Simulation summary

rhombohedral Cs₄Y₃NpSe₈ [R3̄m, No. 166] by r²SCAN+rVV10 -> average electron effective mass 0.52 mₑ
monoclinic Y₆SnAs₂S₃ [C2/m, No. 12] by r2SCAN meta-GGA -> CIE L* 60, a* (CIELAB colour) 2, CIE 1976 b* coordinate -3, metric chroma C*_ab 4
orthorhombic TiVSi [Pnma, No. 62] by r2SCAN meta-GGA -> bulk modulus K 172 GPa
tetragonal AuGeAs₂ [I4̄2d, No. 122] by r2SCAN meta-GGA -> 400–700 nm absorption cross section per volume of a sphere in water in the small-particle limit 16 μm²/μm³, 700–1350 nm absorption cross section per volume of a sphere in water in the small-particle limit 8.0 μm²/μm³
triclinic Sn₂MoF₈ [P1̄, No. 2] by r²SCAN+U+rVV10 -> electron occupation of the 5s subshell per tin atom 1.7, Sn 5s-band center vs. VBM (occupied states) -3.15 eV, electron occupation of the 5p subshell per tin atom 0.8, Sn 5p-band center vs. VBM (occupied states) -3.75 eV, electron occupation of the 4d subshell per molybdenum atom 3.4, Mo 4d-band center vs. VBM (occupied states) -3.94 eV
Mg2AuAlSe4 [I-42m] by r²SCAN+rVV10 shifted to the HSE06 gap -> long-wavelength index of refraction 2.38, high-frequency relative permittivity 5.68, RI at 589 nm 2.57, double refraction at long wavelengths 0.090, birefringence (λ = 589 nm) 0.115, direct-transition absorption onset at α = 1 × 10⁴ cm⁻¹ 2.43 eV
orthorhombic La₂Pd₂In [Cmmm, No. 65] by r2SCAN meta-GGA -> CIE L* 75, a* (CIELAB colour) -1, CIE 1976 b* coordinate 7, metric chroma C*_ab 7
monoclinic RbSrNbS₄ [P2₁/m, No. 11] by r²SCAN+rVV10 (remark: elastically unstable) -> 46 component of the elastic stiffness tensor in Voigt notation -3.9 GPa
monoclinic Li₃Sr₂MoO₆ [C2/m, No. 12] by r²SCAN+U -> formation energy -2.42 eV/atom
tetragonal CaCo₄P₂ [P4₂/mnm, No. 136] by r2SCAN meta-GGA -> magnetic moment per atom 0.00 μB/atom
Tm3Cu4Sn4 [Immm], 119Sn Mössbauer spectrum by r2SCAN meta-GGA -> average isomer shift relative to CaSnO₃ or SnO₂ 1.65 mm/s
monoclinic C₁₁H₁₀O₅ [P2₁, No. 4] by r²SCAN+rVV10 -> pressure coefficient of the band gap dE_g/dP -62.8 meV/GPa, computed change in band gap per unit volumetric strain 0.97 eV, computed hydrostatic deformation potential of the lowest direct gap (dE/d ln V) 0.90 eV, incompressibility K 15.5 GPa
T2-W₅SiB₂ by r2SCAN meta-GGA -> shear elastic modulus 164 GPa, Young's modulus of elasticity 421 GPa, transverse contraction ratio 0.28, ρ_calc 16 g/cm³, incompressibility K 323 GPa, universal anisotropy 0.18
orthorhombic Fe₅Si₃ [Pbam, No. 55] by r2SCAN meta-GGA -> formation energy -0.15 eV/atom; vs lab value: Fe5Si3 (P63/mcm): formation enthalpy = -245 kJ/mol, or -0.317 eV/atom (298 K)
Ca3Ir2Si3 [Pnma] by r2SCAN meta-GGA -> formation energy -0.81 eV/atom
Rb2As3 [Fmmm] by r²SCAN+rVV10 -> 44 component of the elastic stiffness tensor in Voigt notation 8.3 GPa, 55 component of the elastic stiffness tensor in Voigt notation 4.5 GPa, 66 component of the elastic stiffness tensor in Voigt notation 12.7 GPa
orthorhombic Ba₂YF₇ [Pnma, No. 62] by r2SCAN meta-GGA -> volume per atom 19.9 Å³ per atom
monoclinic Na₂AgSbCl₈ [P2/m, No. 10] by r²SCAN+rVV10 -> formation energy -1.23 eV/atom
tetragonal La₂Pd₄ZnP₃ [P4̄m2, No. 115] by r2SCAN meta-GGA -> formation energy -1.02 eV/atom
hexagonal Ca₆Sn₂P [P6̄2m, No. 189] by r2SCAN meta-GGA -> ρλ along the worst axis 69.1 ×10⁻¹⁶ Ω m², current spin polarization 59 %
cubic InHfF₆ [Fm3̄m, No. 225] by r2SCAN meta-GGA -> computed smallest direct band-gap energy E_g,dir 0.85 eV, computed band gap in the presence of spin-orbit coupling 0.78 eV
orthorhombic AcMg₂Pt [Cmcm, No. 63] by r2SCAN meta-GGA -> 400–700 nm absorption cross section per volume of a sphere in water in the small-particle limit 19 μm²/μm³, 700–1350 nm absorption cross section per volume of a sphere in water in the small-particle limit 5.7 μm²/μm³
tetragonal Ca₂FePt₃Ge₄ [P4̄m2, No. 115] by r2SCAN meta-GGA -> magnetic moment per atom 0.00 μB/atom
tetragonal Pt₂ZnAl [P4/mmm, No. 123] by r2SCAN meta-GGA -> formation energy -0.84 eV/atom
orthorhombic NpOF [Pmmn, No. 59] by HSE06 hybrid DFT -> computed VBM–CBM gap 2.74 eV
cubic In₂Si₂O₇ [Fd3̄m, No. 227] by r2SCAN meta-GGA -> electron occupation of the 5s subshell per indium atom 0.5, In 5s-band center vs. VBM (occupied states) -5.89 eV, electron occupation of the 5p subshell per indium atom 0.7, In 5p-band center vs. VBM (occupied states) -3.99 eV, electron occupation of the 3p subshell per silicon atom 0.9, Si 3p-band center vs. VBM (occupied states) -5.15 eV
orthorhombic Ca₂BiO₄ [Pbam, No. 55] by r2SCAN meta-GGA -> electronic density of states at the Fermi level N(E_F) 0.31 per eV per atom
K3Fe2Cl9 [P-3m1] by r²SCAN+U+rVV10 -> electron DOS effective mass 5.8 mₑ, effective density of states in the conduction band at 300 K 3.5e+20 cm⁻³, CB1–CB2 separation within the CBM spin channel 0.05 eV, hole effective mass 2.5 mₑ, valence band DOS mass 7.4 mₑ, VB effective density of states at 300 K 5e+20 cm⁻³
tetragonal La₂MgRh₃Sn₄ [P4̄m2, No. 115] by r2SCAN meta-GGA -> electron occupation of the 5s subshell per tin atom 1.4, normalized first moment of the occupied Sn 5s projected density of states about E_F -7.69 eV, electron occupation of the 5p subshell per tin atom 2.8, normalized first moment of the occupied Sn 5p projected density of states about E_F -2.69 eV
monoclinic C₄H₅CoN₉ [P2₁/c, No. 14] by r²SCAN+rVV10 -> electron occupation of the 3d subshell per cobalt atom 7.3, Co 3d-band center vs. VBM (occupied states) -1.91 eV, electron occupation of the 2p subshell per carbon atom 2.3, C 2p-band center vs. VBM (occupied states) -5.96 eV, electron occupation of the 2p subshell per nitrogen atom 3.3, N 2p-band center vs. VBM (occupied states) -5.33 eV
Ti2Mo2C3 [C2/m] by r2SCAN meta-GGA -> real permittivity ε′ at 633 nm 5.4, imaginary part of the dielectric function at 633 nm 24
tetragonal Mg₃In₆Ga₂ [I4/mmm, No. 139] by r2SCAN meta-GGA -> electronic density of states at the Fermi level N(E_F) 0.31 per eV per atom